- bare W(110), reaction MoOF4 → MoF4* + O* at a full inhibitor layer of acetic acid (bound by AcOH → C2H3O2* + ½ H2; 7.4 per nm²), 1.48 nm² cell, gas at 10 Pa: transition-state theory on r²SCAN+rVV10 (remark: not checked against measurements; each molecule is taken to wait as the bound ion; from a constrained structure, not a true saddle; the inhibitors move aside, over an unknown barrier; with estimated vibrations) log10 of the backward rate constant (s⁻¹) at 400 °C -1.7